At the r2SCAN+rVV10 level, wurtzite Al0.83Sc0.17N with Y on 12.5% of the cation sites (stress-free, one quasi-random Al34Sc8Y6N48 cell) shows a CN_eff(N) of 3.7 and a d_mean(N), bond length of 1.946 Å.
At the PBEsol ΔSCF on r2SCAN geometries level, the O_N–P_Si center in β-silicon nitride (charge 0, on the N site with 3 Si at 1.73 Å, atom: Si with 1 O at 1.64 Å and 3 N at 1.73 Å, 1.6 Å from the defect) (remark: such values missed their lab check; the frozen core may make Si's shifts 10 to 20% too large) shows a Si 2p core-level shift relative to the perfect crystal of 0.25 eV.